DFT results

Calculations on Bi2SeS2 (C2/m) with r2SCAN+D4 yield an average volume per atom of 28.1 Å³ per atom.